Calculated properties

compound & method & remark & result \\
\hline
Mo transport along the (20-21)/[1-210] symmetric tilt grain boundary in hexagonal close-packed Ru & DFT-r2SCAN & this method missed its lab check & energy of the substitutional Mo above the most stable state of Mo there 0.00 eV; energy of the pair of substitutional Mo and a vacancy on Ru sites above the most stable state of Mo there 1.75 eV \\
grain boundary diffusion of Mo along the Σ3(111)[1-10] symmetric tilt boundary of fcc Rh & RPBE & the same calculation in r2SCAN missed its lab check & energy of the substitutional Mo above the most stable state of Mo there 0.00 eV; energy of the pair of substitutional Mo and a vacancy on Rh sites above the most stable state of Mo there 1.38 eV \\